First-principles data

compound & symmetry & system & method & remark & result \\
\hline
orthorhombic NiCo$_{3}$La$_{2}$Si$_{4}$ & C222, No. 21 & Zn$_\text{Co}$ (site 1 of 3), 1 in 9 & HISS & - & electronic density of states near the Fermi level (within about 0.4 eV) 0.252 states/eV per atom; degree of spin polarisation around E$_{F}$ 3.71 %; maximum site-projected spin moment 1.922 Bohr magnetons \\
rhombohedral Mg$_{2}$BaAs$_{2}$O$_{8}$ & R$\bar{3}$, No. 148 & neutral V$_\text{Ba}$, 52-atom cell, from the pure elements & GGA-PBEsol & - & energy of formation 10.82 eV \\
trigonal Ni$_{6}$CoGe$_{4}$ & P3m1, No. 156 & neutral V$_\text{Ge}$ (next to 10 Ni), 33-atom cell & r2SCAN+rVV10 & - & electronic density of states near the Fermi level (within about 0.4 eV) 0.702 states/eV per atom \\
rhombohedral Y$_{3}$Se$_{2}$ & R$\bar{3}$m, No. 166 & neutral V$_\text{Y}$ (3-fold site), 35-atom cell, Y-rich & LDA & doubtful: it includes the strain energy of another functional's geometry & energy of formation 2.29 eV \\